formula & space group & system & functional & remark & magnetic moment [μB per atom] \\
\hline
Fe$_2$Co$_6$NiSi$_3$ & I4/mmm & - & WC & - & 1.00 \\
Pb$_2$TiTaO$_6$ & P4/mmm & -0.5% uniaxial deformation along [100] & TPSS & doubtful & 0.07 \\
ScCrGe$_2$ & Cmcm & - & PBE & - & 0.43 \\
VFe$_2$Sn & I4/mmm & +1.5% biaxial strain parallel to (100) & PBE & - & 0.00 \\